Calculated properties

Gd₃La₁₃O₂₄ [C2, no. 5] by r2SCAN and HSE06 (remark: signs depend on the cell's orientation) → piezoelectric strain tensor component d34 -0.9 pC/N, piezoelectric strain tensor component d36 -0.1 pC/N
RbBe2B2O4(BO3) [Pmn21] by r²SCAN (remark: signs depend on the cell's orientation) → piezoelectric strain tensor component d15 2.1 pC/N, piezoelectric strain tensor component d24 5.4 pC/N, piezoelectric strain tensor component d31 1.3 pC/N, piezoelectric strain tensor component d32 -3.8 pC/N, piezoelectric strain tensor component d33 0.9 pC/N
Li6Si2O7 [P-421m] by r²SCAN (remark: signs depend on the cell's orientation) → piezoelectric strain tensor component d14 0.0 pC/N, piezoelectric strain tensor component d36 -0.1 pC/N
In5As3Se3 [Pmm2] by r2SCAN+rVV10 and r2SCAN (remark: signs depend on the cell's orientation) → piezoelectric strain tensor component d15 -5.2 pC/N, piezoelectric strain tensor component d24 -11.8 pC/N, piezoelectric strain tensor component d31 0.3 pC/N, piezoelectric strain tensor component d32 -1.1 pC/N, piezoelectric strain tensor component d33 -0.1 pC/N